Computed values

DD-r²SCANH gives rhombohedral COS in R3m a calculated band gap E$_{g}$ of 7.99 eV.
DD-r²SCANH with spin-orbit coupling gives tetragonal ordered CdSe$_{0.8}$S$_{0.2}$ in I-4m2 a calculated band gap E$_{g}$ of 1.82 eV.
HSE06 predicts that monoclinic Cu$_{2}$GeTe$_{3}$ in Cc has a calculated band gap E$_{g}$ of 0.18 eV.
HSE06 gives tetragonal CsAgO in I4/mmm a calculated band gap E$_{g}$ of 2.72 eV.